bare Mo(110) versus amorphous Si3N4 with 4.3 NH2 and 4.3 NH per nm², initial uptake of MoCl5 with no inhibitor, precursor pressure at the surface 10 Pa by transition-state theory on rev-vdW-DF2//r²SCAN+rVV10 (no better than guessing on published processes) (remark: this method missed its lab check on sticking probabilities; first steps on ideal surfaces, not a film's selectivity; one patch of a glass that a learned potential made; the slab has a lower form; this approach missed its lab check on selectivity; uptake on Mo(110) may be too high; uptake on Si3N4 may be too high) => log10 of the uptake rate on Mo(110) over that on Si3N4 (250 °C) 0.0, log10 of the uptake rate on Mo(110) over that on Si3N4 (400 °C) 0.5